Computed values

Crystal, System, Method, Remark, Average rate of phonon scattering by defects at 2 THz from bond-stiffness changes alone [ns⁻¹], Average rate of phonon scattering by defects at 3 THz from bond-stiffness changes alone [ns⁻¹], Average rate of phonon scattering by defects at 4 THz from bond-stiffness changes alone [ns⁻¹], Average rate of phonon scattering by defects at 6 THz from bond-stiffness changes alone [ns⁻¹], Average rate of phonon scattering by defects at 8 THz from bond-stiffness changes alone [ns⁻¹], Average rate of phonon scattering by defects at 12 THz from bond-stiffness changes alone [ns⁻¹]
4H-SiC, "substitutional H impurity at the C site, 4H polytype, quasi-cubic (k) C site, charge +1, H relaxed off the site, no free-carrier scattering, 1e20 defects/cm³", r2SCAN + T-matrix and Boltzmann transport, this method missed its lab check on dopants that give free carriers; the defect's scattering is probably a little low, 7.4, 260, 150, 210, 160, 110